## alpha-aluminum oxide, substitutional N on the O site adjacent to substitutional Zr on the Al site, charge +1, spin 1/2, about C1 symmetry, nucleus: Zr with 5 O at 1.97 to 2.17 Å and 1 N at 2.18 Å, part of the defect, 2.18 Å from the atom with the most spin
HSE06 results
f-projected spin magnetization within the atom's PAW sphere: 0.002 electrons